Computed values

| compound | symmetry | case | theory | result |
|---|---|---|---|---|
| LiZnC$_{12}$ | No. 191 | +1.6% equibiaxial strain in (11$\bar{2}$0), other strain components zero | GGA-PBE | nearest-neighbor distance averaged over all atoms 1.709 angstrom; shortest C–neighbor distance in the first coordination shell 1.437 angstrom; maximum distance from C to its first-shell neighbors 1.448 angstrom |
| Ni$_4$GeSi$_3$ | No. 146 | +1% equibiaxial strain in (0001), other strain components zero | GGA-PBE | nearest-neighbor distance averaged over all atoms 2.399 angstrom; shortest Ge–neighbor distance in the first coordination shell 2.456 angstrom; maximum distance from Ge to its first-shell neighbors 2.526 angstrom |
| TiSnS4 | P-4m2 | on the lattice of HfSnS4 | GGA-PBE | nearest-neighbor distance averaged over all atoms 2.489 angstrom; average of the 4 shortest interatomic distances from the Ti site 2.417 angstrom |
| Pb$_2$SnSe$_3$ | No. 164 | lattice parameters set to Pb$_2$SnS$_3$ values | GGA-PBE | nearest-neighbor distance averaged over all atoms 2.966 angstrom; average of the 6 shortest interatomic distances from the Se site 2.979 angstrom |